Computed values

Task: estimate the LAK on r²SCAN geometries result for an O atom (bonded to 1 In, 1 Ga and 1 Zn; 3.12 Å from the defect) at interstitial H (charge -1; as H on metal; nearest metals In at 1.9 Å, In at 2.3 Å, Ga at 3.2 Å, In at 3.2 Å and In at 3.3 Å) in low-density a-InGaZnO<sub>4</sub> (ρ = 5.53 g/cm³) (remark: such values missed their lab check; a learned potential made the glass; usually not the lowest form at this charge).
Answer: electric quadrupole coupling constant C_Q of the O-17 nucleus 4.33 MHz